At the DFT-r2SCAN level, Ca1 La6 Y1 (space group P4/mmm) shows a formation energy from the elements of 0.0 eV/atom.
At the DFT-r2SCAN level, Na2 O4 Sn1 Zn1 (space group P2/m) shows a formation energy from the elements of -1.8 eV/atom.
According to r2SCAN+rVV10, AlAsSe3 (space group C2/m) has a K/μ of 1.96, a P-wave velocity V$_{P}$ of 2.98 km s⁻¹, a transverse wave speed c$_{T}$ of 1.64 km s⁻¹, an average sound velocity of 1.83 km s⁻¹, a Debye temp. of 183 K and a κ$_{ph}$,min of 0.39 W/mK.
According to r2SCAN+rVV10, Hg1 P2 (space group P$\bar{3}$m1) has a valence-band separation E$_{v1}$ − E$_{v2}$ of 2.93 eV.
At the DFT-HSE06 level, MgIr2O6 (space group P42/mnm) shows a smallest principal electron effective mass of 1.0 m0, a density of states effective mass for electrons of 4.0 m0, a 300 K effective density of conduction-band states N$_{C}$ of 2e+20 cm⁻³, a hole effective mass of 2.8 m0, a smallest eigenvalue of the hole effective mass tensor of 2.0 m0 and a hole effective mass along the heaviest direction of 13 m0.
According to DFT-r2SCAN, Hf1 Rh3 Zn2 (space group P$\bar{3}$m1) has a magnitude of e²qQ/h at the Zn site of 0.804 MHz and a frequency of the uppermost Zn NQR line of 0.241 MHz.
At the r2SCAN+U level, Al1 Cu1 Fe1 O4 (space group P2$_{1}$) shows a net spin moment of 0.0 Bohr magnetons per atom.
According to DFT-r2SCAN, Ag1 Ca1 (space group Pnma) has an elastic modulus c$_{44}$ of 22.1 GPa, an elastic modulus c$_{55}$ of 14.5 GPa and an elastic modulus c$_{66}$ of 23.9 GPa.